## Y6MgAl5 (space group Cmmm, no. 65)
r²SCAN results
plasma frequency along the a axis: 2.7 eV
ωp (E ∥ b): 3.0 eV
ωp (E ∥ c): 3.2 eV

## Nb3Te (space group Pm-3n, no. 223)
r²SCAN results
ħω_p: 4.6 eV
root mean square electron velocity on the Fermi surface: 0.54 ×10⁶ m/s
logarithmic average phonon frequency ω_log: 19 meV
Allen–Dynes root-mean-square phonon frequency ω2: 20 meV
product λ⟨ω²⟩ of electron-phonon coupling strength and mean-square phonon energy: 260 meV²
phonon energy ħω where cumulative λ(ω) reaches λ/2: 19 meV

## Mg2IrAg2 (space group I4/mmm, no. 139)
r²SCAN results
ħω_p: 6.2 eV
root mean square electron velocity on the Fermi surface: 0.93 ×10⁶ m/s
logarithmic average phonon frequency ω_log: 11 meV
Allen–Dynes root-mean-square phonon frequency ω2: 18 meV
product λ⟨ω²⟩ of electron-phonon coupling strength and mean-square phonon energy: 64 meV²
phonon energy ħω where cumulative λ(ω) reaches λ/2: 11 meV

## Sr2CuGa7 (space group P-4m2, no. 115)
r²SCAN results
ħω_p: 4.8 eV
root mean square electron velocity on the Fermi surface: 0.75 ×10⁶ m/s
logarithmic average phonon frequency ω_log: 8.2 meV
Allen–Dynes root-mean-square phonon frequency ω2: 14 meV
product λ⟨ω²⟩ of electron-phonon coupling strength and mean-square phonon energy: 120 meV²
phonon energy ħω where cumulative λ(ω) reaches λ/2: 9.9 meV

## ThCr2Si2-type SrCo2Si2
r²SCAN results
ħω_p: 3.7 eV
root mean square electron velocity on the Fermi surface: 0.53 ×10⁶ m/s
logarithmic average phonon frequency ω_log: 21 meV
Allen–Dynes root-mean-square phonon frequency ω2: 28 meV
product λ⟨ω²⟩ of electron-phonon coupling strength and mean-square phonon energy: 130 meV²
phonon energy ħω where cumulative λ(ω) reaches λ/2: 21 meV

## HoPt (space group Pnma, no. 62)
r²SCAN results
plasma frequency along the a axis: 4.2 eV
ωp (E ∥ b): 4.6 eV
ωp (E ∥ c): 3.3 eV

## Pd2In (space group Pnma, no. 62)
r²SCAN results
ħω_p: 5.3 eV
root mean square electron velocity on the Fermi surface: 0.66 ×10⁶ m/s
logarithmic average phonon frequency ω_log: 11 meV
Allen–Dynes root-mean-square phonon frequency ω2: 13 meV
product λ⟨ω²⟩ of electron-phonon coupling strength and mean-square phonon energy: 47 meV²
phonon energy ħω where cumulative λ(ω) reaches λ/2: 12 meV

## SrAu3Ge (space group P4/nmm)
r²SCAN results
plasma frequency along the a axis: 4.9 eV
ωp (E ∥ c): 5.8 eV